Calculations on Sn2Pb3Si3 [Amm2] with r2SCAN yield an atomic volume of 31.3 Å3/atom.